Simulation summary

| Compound | System | Theory | Remark | Result |
|---|---|---|---|---|
| amorphous SiO2 with 4.1 OH per nm² | reaction O-H* + HfCp2Cl2 → O-Hf(C5H5)2Cl* + HCl (HfCp2Cl2 = dichlorobis(cyclopentadienyl)hafnium) at a full inhibitor layer of acetic acid (bound by AcOH + OH* → C2H3O2* + H2O; 3.4 per nm²), less one molecule per cell,, 1.45 nm² cell, gas at 10 Pa | transition-state theory on rev-vdW-DF2//r2SCAN+rVV10 | not checked against measurements; an unconfirmed saddle; one patch of a glass that a learned potential made; the separated products may be too high; the slab has a lower form; with estimated vibrations | log10 of the net rate per site in s⁻¹ at 150 °C, ignoring competing reactions -3.9; log10 of the net rate per site in s⁻¹ at 250 °C, ignoring competing reactions -3.6; log10 of the net rate per site in s⁻¹ at 350 °C, ignoring competing reactions -3.4 |
| NH2/NH-terminated amorphous Si3N4 (4.3 NH2/nm², 4.3 NH/nm²) | reaction N-H* + HfCl4 → N-HfCl3* + HCl at a full inhibitor layer of butylamine (bound by BuNH2 → C4H11N*; 1.7 per nm²), less one molecule per cell,, supercell area 1.16 nm², p_gas = 10 Pa | transition-state theory on r2SCAN+rVV10 | not checked against measurements; from a constrained structure, not a true saddle; its edge-sharing tetrahedra may be unusually reactive; one patch of a glass that a learned potential made; the products lie above the transition state; the slab has a lower form; with estimated vibrations | log10 of the net rate per site in s⁻¹ at 150 °C, ignoring competing reactions -3.9; log10 of the net rate per site in s⁻¹ at 250 °C, ignoring competing reactions 0.0; log10 of the net rate per site in s⁻¹ at 350 °C, ignoring competing reactions 2.7 |
| pristine amorphous HfO2 | reaction aniline → NHPh* + H* (by N-H scission), supercell area 1.19 nm², p_gas = 10 Pa | transition-state theory on optB88-vdW//r2SCAN+rVV10 | r2SCAN+rVV10 missed its lab check on sticking probabilities; one patch of a glass that a learned potential made; the product can fall back, so it assumes a further step that takes 1 s | log10 of the net rate per site in s⁻¹ at 150 °C, ignoring competing reactions -1.6; log10 of the net rate per site in s⁻¹ at 250 °C, ignoring competing reactions -1.2; log10 of the net rate per site in s⁻¹ at 350 °C, ignoring competing reactions -0.9; log10 of the net rate per site in s⁻¹ at 450 °C, ignoring competing reactions -1.1 |